Simulation summary

AlIn₂Sb₃ (I-4m2, #119) by r2SCAN+rVV10 -> computed band-gap energy 0.69 eV
CuBa₂O₃ (Immm, #71) by r2SCAN+rVV10 -> computed band-gap energy 0.92 eV
SnP2O7 (P-1) by HSE06 -> computed band-gap energy 6.35 eV
TaW2C3 (P-62m) by r2SCAN -> computed band-gap energy 0.00 eV